formula  system  method  remark  result
Cu substituting for Si at the coincidence interface of tetragonal MoSi2(110) with Ti-terminated TiN(111)  one solute atom per 0.71 nm², matched at 4:9 surface cells, rotated by 0.1°, TiN strained by 0.9% and 0.6%  r2SCAN  not checked against measurements; an idealized interface, with no sites tried inside the TiN; the conductor would break within itself first  free-surface segregation energy from a substitutional site in bulk MoSi2 (negative if bound), solute on the MoSi2 fracture surface -0.93 eV
amorphous InGaZnO4 with 6.9 OH per nm²  band of the symmetric Si-Cl stretch of Cl bonded to Si (mixed with the skeletal bend at Si bonded to Cl, two O and Si; one mode per cell) at the reacting site after the step O-H* + O-Si(SiCl3)Cl2* → (O)2Si(SiCl3)Cl* + HCl (earlier: Si2Cl6 binds at O-H and loses Cl as HCl; SiCl3 = trichlorosilyl), 1.2 nm² cell  r2SCAN+rVV10  not checked against measurements; one small patch, and a learned potential made the glass; the product may have lower forms; less sure, as it couples to atoms that were held  infrared intensity I⊥ (per cell, field perpendicular to the surface plane) 21 km/mol